{"compound": "monoclinic BrI₂Mg₃P", "space_group": "Pm", "method": "r²SCAN", "heat of formation [eV atom⁻¹]": -1.19}